With LDA on r²SCAN+rVV10 geometries, we obtain for a freestanding (101)-oriented tetragonal ZrO2 (P42/nmc) thin film with a thickness of 6 cation layers (indexing cell: 3.6 × 3.6 × 5.2 Å, surfaces: bare, defects per 45 Å² cell: 2 In_Zr and 1 V_O, dopant position: outermost cation layer) (remark: not checked against measurements) a solution energy (taking up bixbyite In2O3 and giving off monoclinic ZrO2) of 0.173 eV per In and a change on doping in the vacuum-level step (face near the dopants minus far face) of -0.08 eV.